DFT results

Crystal  Symmetry  Functional  E_form [eV atom⁻¹]
GeO₈Si₃  R3m, rhombohedral  DFT (PBEsol)  -2.4